Simulation summary

formula  system  functional  remark  result
Ru(0001)-p(2×2)-O (θ = 1/4, hcp sites)  Si atom (in a molecule with no bond to the surface; bonded to O and 3 C) of intact adsorbed SiMe3(OMe), 0.99 nm⁻² coverage  RPBE ΔSCF on r2SCAN+rVV10 geometries  not checked against measurements; the hole is probably overscreened in this small cell  core-level Si 2p3/2 binding-energy shift (relative to Si bonded to O and 3 C in gaseous SiMe3(OMe), after adding the adsorbate-free surface's work function) -0.22 eV
AlN(10-10), with one F on each top Al and one H on each top N  Si atom (in ClH2Si; bonded to 2 H and Cl, and to F of the surface) of reacted SiH2Cl2 (split into ClFH2Si (with F from the slab, with no bond to the surface) and Cl (on Al)), 1.08 nm⁻² coverage  HSE06 ΔSCF on r2SCAN+rVV10 geometries  not checked against measurements; other products may be lower  ΔBE(Si 2p3/2) vs. Si bonded to 2 H and 2 Cl in SiH2Cl2(g) 0.20 eV
bare TiN(100)  Si atom (in CH3Cl2Si; bonded to C and 2 Cl, and to Ti of the surface) of reacted SiMeCl3 (split into CH3Cl2Si (on Ti) and Cl (on Ti)), coverage 0.86 per nm²  r2SCAN ΔSCF on r2SCAN+rVV10 geometries  not checked against measurements; other products may be lower  core-level Si 2p3/2 binding-energy shift (relative to Si bonded to C and 3 Cl in gaseous SiMeCl3, after adding the adsorbate-free surface's work function) -5.23 eV; initial-state part of the Si 2p3/2 shift (relative to Si bonded to C and 3 Cl in gaseous SiMeCl3, after adding the adsorbate-free surface's work function) -2.72 eV; final-state (screening) part of the Si 2p3/2 shift (relative to Si bonded to C and 3 Cl in gaseous SiMeCl3, after adding the adsorbate-free surface's work function) -2.51 eV
bare β-Si3N4 (0001) surface  Si atom (bonded to 2 H and 2 I) of intact adsorbed SiH2I2, 0.67 nm⁻² coverage  r2SCAN ΔSCF on r2SCAN+rVV10 geometries  not checked against measurements; the surface is metastable, as it has a lower form; at best metastable, as a reacted form is lower  ΔBE(Si 2p3/2) vs. Si bonded to 2 H and 2 I in SiH2I2(g) -0.18 eV; Si 2p3/2 initial-state CLS (vs. Si bonded to 2 H and 2 I in gas-phase SiH2I2) 1.34 eV; final-state term of ΔE_B(Si 2p3/2) relative to Si coordinated to 2 H and 2 I in gaseous SiH2I2 -1.52 eV
hydroxylated α-Al2O3(0001), with 15.3 bridging OH per nm²  Si atom (in a molecule with no bond to the surface; bonded to 2 H and 2 N) of intact adsorbed SiH2(NEt2)2, coverage 0.73 per nm²  r2SCAN ΔSCF on r2SCAN+rVV10 geometries  not checked against measurements  Si 2p3/2 chemical shift relative to Si bonded to 2 H and 2 N in gaseous bis(diethylamino)silane -0.78 eV; initial-state part of the Si 2p3/2 shift (relative to Si bonded to 2 H and 2 N in gaseous SiH2(NEt2)2) -0.18 eV; final-state (screening) part of the Si 2p3/2 shift (relative to Si bonded to 2 H and 2 N in gaseous SiH2(NEt2)2) -0.60 eV
bare β-Ga2O3 (010) surface  Si atom (in H8NSi3; bonded to 3 H and N; Si-N 1.84 Å) of reacted trisilylamine (split into H8NSi3 (on Ga and O) and H (on Ga)), 0.73 nm⁻² coverage  HSE06 ΔSCF on r2SCAN+rVV10 geometries  not checked against measurements; the surface is metastable, as it has a lower form; other products may be lower  Si 2p3/2 photoelectron binding-energy shift ΔE_b, taking Si bonded to 3 H and N in gaseous SiH3(NSi2H6) as zero 0.49 eV
hydroxylated MgO(111) substrate with 13.1 × 10¹⁴ bridging OH groups/cm²  Si atom (bonded to 2 H and 2 Cl, and to O of the surface) of intact adsorbed SiH2Cl2, 1.09 nm⁻² coverage  HSE06 ΔSCF on r2SCAN+rVV10 geometries  not checked against measurements; at best metastable, as a reacted form is lower; a bond of the surface opens  ΔBE(Si 2p3/2) vs. Si bonded to 2 H and 2 Cl in SiH2Cl2(g) -3.95 eV
2×1-reconstructed Si(100) slab with both atoms of every dimer singly F-terminated  Si atom (in SiH2; bonded to 2 H, and to F and Si of the surface) of reacted Si2H6 (split into H4Si (with no bond to the surface) and FH2Si (with F from the slab, on Si)), 0.85 nm⁻² coverage  HSE06 ΔSCF on r2SCAN+rVV10 geometries  not checked against measurements; other products may be lower  Si 2p3/2 binding energy minus that of Si bonded to 3 H and Si in gaseous Si2H6 0.66 eV